Calculated properties

| crystal | symmetry | theory | plasma frequency [eV] | rms Fermi velocity [×10⁵ m/s] | resistivity times mean free path [×10⁻¹⁶ Ω m²] | lowest plasma frequency [eV] | highest plasma frequency [eV] | resistivity times mean free path along best axis [×10⁻¹⁶ Ω m²] |
|---|---|---|---|---|---|---|---|---|
| Fe3Ni5 | Cmmm | r2SCAN | 6.47 | 5.79 | 9.46 | 6.28 | 6.63 | 9.05 |
| monoclinic KCaPu2Br8 | P2/m, #10 | r2SCAN+U | 0.37 | 0.69 | 258 | 0.02 | 0.64 | 86.8 |